First-principles data

1. monoclinic Al3 Au3 Sr1 (P21/m): DFT-r2SCAN interband ε2 (0.5 eV) 86, interband ε2 (0.75 eV) 50, interband ε2 (1 eV) 32, interband ε2 (1.25 eV) 28, interband ε2 (1.5 eV) 20, interband ε2 (2 eV) 12
2. tetragonal Cu4 Pd1 Pt4 (I4/mmm): DFT-r2SCAN interband ε2 (0.5 eV) 115, interband ε2 (0.75 eV) 63, interband ε2 (1 eV) 51, interband ε2 (1.25 eV) 35, interband ε2 (1.5 eV) 28, interband ε2 (2 eV) 16
3. Ba4RhCuZn2 (P-6m2): r2SCAN+rVV10 interband ε2 (3 eV) 5.3, interband ε2 (5 eV) 2.1
4. ScMg3 (P4/mmm): DFT-r2SCAN interband ε2 (3 eV) 10, interband ε2 (5 eV) 3.7
5. hexagonal In3 Ir1 La3 Si2 (P-62m): DFT-r2SCAN interband ε2 (3 eV) 20, interband ε2 (5 eV) 7.6
6. orthorhombic Cu5 Y6 Zn1 (Cmmm): DFT-r2SCAN interband ε2 (3 eV) 6.9, interband ε2 (5 eV) 7.9
7. tetragonal Co2 In1 Nb1 (P4/mmm): DFT-r2SCAN interband ε2 (3 eV) 20, interband ε2 (5 eV) 11
8. hexagonal Al1 Gd1 Zn1 (P63/mmc): DFT-r2SCAN interband ε2 (3 eV) 13, interband ε2 (5 eV) 8.7
9. tetragonal Mg1 Ni1 Pd1 Zn1 (I-4m2): DFT-r2SCAN interband ε2 (0.5 eV) 34, interband ε2 (0.75 eV) 23, interband ε2 (1 eV) 22, interband ε2 (1.25 eV) 21, interband ε2 (1.5 eV) 19, interband ε2 (2 eV) 14
10. orthorhombic pentamagnesium digallide (Ibam): DFT-r2SCAN interband ε2 (0.5 eV) 48, interband ε2 (0.75 eV) 25, interband ε2 (1 eV) 21, interband ε2 (1.25 eV) 34, interband ε2 (1.5 eV) 76, interband ε2 (2 eV) 38
11. monoclinic As1 Bi1 O1 Sc3 (P21/m): DFT-r2SCAN interband ε2 (0.5 eV) 22, interband ε2 (0.75 eV) 13, interband ε2 (1 eV) 7.1, interband ε2 (1.25 eV) 5.3, interband ε2 (1.5 eV) 5.9, interband ε2 (2 eV) 9.6
12. CaYNi4In2 (Pmm2): DFT-r2SCAN interband ε2 (3 eV) 11, interband ε2 (5 eV) 5.9
13. trigonal In7 Mg2 (P-31m): DFT-r2SCAN interband ε2 (0.5 eV) 161, interband ε2 (0.75 eV) 128, interband ε2 (1 eV) 77, interband ε2 (1.25 eV) 48, interband ε2 (1.5 eV) 36, interband ε2 (2 eV) 18
14. monoclinic Au2 La2 Zn3 (C2/m): DFT-r2SCAN interband ε2 (0.5 eV) 85, interband ε2 (0.75 eV) 63, interband ε2 (1 eV) 50, interband ε2 (1.25 eV) 36, interband ε2 (1.5 eV) 25, interband ε2 (2 eV) 14
15. orthorhombic Hf5 Zr3 (Pmm2): DFT-r2SCAN interband ε2 (3 eV) 19, interband ε2 (5 eV) 7.1
16. monoclinic Nb4 Ta3 W4 (C2/m): DFT-r2SCAN interband ε2 (3 eV) 20, interband ε2 (5 eV) 21
17. monoclinic Au1 B1 Pd3 (C2/m): DFT-r2SCAN interband ε2 (0.5 eV) 57, interband ε2 (0.75 eV) 42, interband ε2 (1 eV) 28, interband ε2 (1.25 eV) 20, interband ε2 (1.5 eV) 17, interband ε2 (2 eV) 13
18. Sr3Au2Sb2 (C2/m): r2SCAN+rVV10 interband ε2 (3 eV) 7.5, interband ε2 (5 eV) 6.1
19. orthorhombic P1 Ru1 Y1 (Pnma): DFT-r2SCAN interband ε2 (3 eV) 15, interband ε2 (5 eV) 10
20. trigonal Ba1 Mg1 Si2 Zn2 (P-3m1): DFT-r2SCAN interband ε2 (0.5 eV) 21, interband ε2 (0.75 eV) 14, interband ε2 (1 eV) 15, interband ε2 (1.25 eV) 14, interband ε2 (1.5 eV) 14, interband ε2 (2 eV) 19
21. cubic Al2 Th1 (Fd-3m): DFT-r2SCAN interband ε2 (0.5 eV) 57, interband ε2 (0.75 eV) 47, interband ε2 (1 eV) 49, interband ε2 (1.25 eV) 52, interband ε2 (1.5 eV) 45, interband ε2 (2 eV) 31
22. MgAgIn (P-62m): DFT-r2SCAN interband ε2 (3 eV) 7.1, interband ε2 (5 eV) 1.9
23. orthorhombic Ge1 Nb1 (P212121): DFT-r2SCAN interband ε2 (0.5 eV) 58, interband ε2 (0.75 eV) 45, interband ε2 (1 eV) 37, interband ε2 (1.25 eV) 34, interband ε2 (1.5 eV) 32, interband ε2 (2 eV) 22
24. orthorhombic Hf3 Sn1 Zr2 (Cmmm): DFT-r2SCAN interband ε2 (3 eV) 17, interband ε2 (5 eV) 9.6